First-principles data

Formula; Symmetry; System; Theory; Volume per atom [Å³ per atom]
Co2Pt2SiGe; P3m1; -; PET-OMat-S (machine-learned potential); 14.0
Al8CoY2; P4/mmm; at a pressure of 10 GPa; rSCAN; 16.2